First-principles data

We ran GGA-PBEsol on monoclinic O8 Sc1 Ta2 Y1 in P2 (uniaxial strain ε = -1% along [010]) and found that its strain energy is 0.420 meV per atom and its uniaxial stress σ (positive in tension) is -0.884 GPa.
When rhombohedral C2 In1 V1 in R3m (+4.5% isotropic strain within the (11-20) plane) is calculated with GGA-PBEsol, the strain energy is 38.47 meV per atom and the average in-plane stress (tensile positive) is 10.10 GPa.
When monoclinic S2 Se1 Sn4 Te1 in C2/m (+0.5% isotropic strain within the (100) plane) is calculated with GGA-PBE, the strain energy is 0.307 meV per atom and the average in-plane stress (tensile positive) is 0.353 GPa.
We ran GGA-PBEsol on beta-CuAlO$_{2}$ (+2% isotropic strain within the (010) plane) and found that its strain energy is 4.090 meV per atom and its average in-plane stress (tensile positive) is 3.200 GPa.